Calculated properties

- Li3LaPSb (P3m1): SevenNet-0 (machine-learned potential) B0 50 GPa